PBEsol predicts that interstitial As in C (Fd-3m) (charge +2, 1 unpaired electron) (remark: from a small supercell, whose images affect the defect strongly) has a distance from As to C (the 4th nearest C) of 1.78 Å and a stretching force constant between As and C (the 4th nearest C) of 26.3 eV/Å².